Simulation summary

Task: estimate the r²SCAN+U, by a search for non-collinear orders result for MgMo2O4 in Fd-3m.
Answer: total magnetic moment allowing for noncollinear order 0.00 μB per formula unit

Task: estimate the r²SCAN+U, by a search for non-collinear orders result for wolframite-type MnMoO4 in P2/c.
Answer: total magnetic moment allowing for noncollinear order 0.00 μB per formula unit

Q: What does r²SCAN, by a search for non-collinear orders give for triclinic Cu3Nb2O8 in P-1, #2?
A: The total magnetic moment allowing for noncollinear order is 0.00 μB per formula unit.